DFT results

formula  symmetry  method  calculated lowest direct bandgap [eV]
ZnAl2S4  I-4  HSE06  4.34